First-principles data

- amorphous gallium zinc oxide with an atomic Ga:Zn ratio of 1:2, Zn atom (bonded to 4 O at 1.87 to 2.06 Å), defect-free, quenched sample 4: LAK on r2SCAN geometries (remark: such values missed their lab check; a learned potential made the glass) ⁶⁷Zn C_Q -23.5 MHz
- amorphous InGaZnO_x (In/Ga/Zn molar ratio 1/4/1), O atom (bonded to 2 Ga and 1 Zn at 1.81 to 1.98 Å), defect-free, quenched sample 3: LAK on r2SCAN geometries (remark: such values missed their lab check; a learned potential made the glass) ¹⁷O quadrupole coupling C_Q (eQV_zz/h) 4.89 MHz
- H-terminated Ge(001)-(2×1), reaction GaCl3(g) + H* → GaCl2* + HCl(g) (exchange with a surface group; the two bonds swap partners) at a surface Sn atom next to Ge, 2.56 nm² cell: r2SCAN+rVV10 length of the newly formed Ga-Sn bond in the product 2.58 Å
- H_O (one H on an O site) in amorphous In-Ga-Zn oxide with In:Ga:Zn = 4:1:1: HSE06 (relaxed in HSE06) (remark: a learned potential made the glass; not checked against measurements) reaction energy per H for filling the vacancy with H from H2(g), standard deviation over sites (q = 0 empty, q = +1 filled, E_F at CBM) 0.19 eV
- Al8SbAs7 (F-43m), Co on Al's site, an ordered alloy, on the 16e site with 3 As + 1 Sb neighbours at a mean 2.49 Å: DD-RSH-CAM (remark: a further charge may be stable; this method missed its lab check) maximum stable charge state, q_max 0.00 e, lowest charge state that is stable -1 e
- distorted-rutile niobium(IV) oxide (#88), Cr_i: DD-RSH-CAM (remark: this charge state isn't settled) d_min(Cr–O), q = +6 1.92 Å, d_min(Cr–O), q = +5 1.92 Å, d_min(Cr–O), q = +4 1.93 Å, d_min(Cr–O), q = +1 1.92 Å, d_min(Cr–O), q = 0 1.92 Å
- coherent, periodic (110) multilayer of perovskite-phase CaTiO3 and CaZrO3, 1 and 1 cation planes in turn, stress-free, space group P21/c: DD-PBE0 on r2SCAN+rVV10 geometries (remark: not checked against measurements) computed bandgap 5.23 eV
- reaction Al(CH3)3* → Al(CH3)2* + CH3* on Al-terminated θ-CuAl2(001) precovered with 3.8 (Cp) per nm², 1.83 nm² cell: RPBE//rev-vdW-DF2 (remark: the barrier may be far too high, as the path may not begin at the reactant's lowest pose; the surface itself rearranges; the layer rearranges into a higher form than its reference, and a lower one may exist; the search may have missed a lower arrangement of the layer) transition-state energy relative to the gas-phase reactant 2.24 eV
- bare TiN(100), etch step *NH2 + *NH → *N + NH3(g) (NH3 forming from NH2 and a neighbouring NH; once the site has reacted with 3 HF), 1.16 nm² cell: RPBE//r2SCAN+rVV10 (remark: not checked against measurements; a higher saddle may lie on the way; its electronic state is in doubt; the initial surface may have a lower form; the reference surface relaxed to a lower form; the saddle covers only a later part of the step; the saddle covers only part of the step) reverse reaction barrier with the products still adsorbed 1.59 eV
- the reaction W(C6H6)* → W* + C6H6* on W(110): optB88-vdW//rev-vdW-DF2 (remark: the same calculation in rev-vdW-DF2 missed its lab check; an adsorbate's ring lies on the surface, and has nearly left its metal) barrier height from the adsorbed reactant to the transition state 0.33 eV
- extra W atom in porous OSG (SiCOH) with CH3:Si = 2:3, charge +2, Fermi level at mid-gap, mean over cells' lowest sites: HSE06 on r2SCAN geometries (remark: not checked against measurements; the glass is a bond-switching model) E_sol vs. isolated W atom -0.62 eV
- alpha-aluminium oxide (#167), nearest-neighbor Mg_Al–Y_Al pair, charge +1, spin 1, about C1 symmetry, nucleus: O with 3 Al at 1.88 to 2.13 Å, with the most spin: PBEsol on HSE06 geometries a_iso(¹⁷O) -12.9 MHz, ¹⁷O dipolar hyperfine coupling T (A∥ = a_iso + 2T) -39.9 MHz, ¹⁷O quadrupole coupling constant -7.47 MHz, site spin magnetisation (Voronoi-cell integration) 0.522 electrons
- the reaction MoF6* + Si(CH3)3* → MoF5* + SiF(CH3)3* on Mo(110): optB88-vdW//rev-vdW-DF2 (remark: the same calculation in rev-vdW-DF2 missed its lab check; an adsorbed state has a lower form, perhaps behind a barrier; a lower minimum lies just before the saddle; only an estimate, as no saddle converged; further bonds break past the saddle) reaction barrier referenced to the separately adsorbed reactants 0.11 eV
- amorphous InGaZnO_x (In/Ga/Zn molar ratio 5/1/3), O atom (neighbours Ga at 1.88 Å (which has 4 O), Zn at 2.06 Å (4 O), Zn at 2.12 Å (5 O), In at 2.25 Å (6 O)), defect-free, quenched sample 6, 1 eV broadening, energy scale calibrated to ZnO's measured peak: LAK with a full core hole on r2SCAN geometries (remark: such values missed their lab check; a learned potential made the glass) rising-edge energy at 0.25 Mb in the O K-edge absorption spectrum 532.36 eV, O K-edge absorption centroid position in the 528–548 eV window 538.25 eV, energy of the 1st of 2 peaks in the oxygen K-edge X-ray absorption spectrum 534.2 eV, O K-edge NEXAFS peak energy (2nd peak out of 2) 538.1 eV
- alpha-quartz germanium oxide, nearest-neighbor Y_Ge–V_O pair, charge +1, atom: Y with 4 O at 2.05 to 2.94 Å, part of the defect: r2SCAN ΔSCF (remark: such values missed their lab check, which had only other elements) Y 3d XPS chemical shift vs. Y on the Ge site (q = -1) 2.41 eV, initial-state Y 3d binding-energy shift with respect to the Y_Ge defect with charge -1 2.48 eV, final-state screening term in ΔE_B(Y 3d) relative to Y_Ge(q = -1) -0.07 eV
- dried amorphous SiO2, with strained, exposed Si and 1.4 free OH per nm², band of the bend of OH bonded to Si (mixed with the motion of the slab's own bonds; the higher in wavenumber of 2 such; one mode per cell), 1.5 nm² cell: r2SCAN+rVV10 (remark: such values missed their lab check in r2SCAN+rVV10; one small patch, and a learned potential made the glass) band position (harmonic approximation) 870 cm⁻¹